At the rVV10 level, monoclinic BiSb2ScSe2Te4 (Pm, No. 6) shows a V/N of 32 A^3/atom.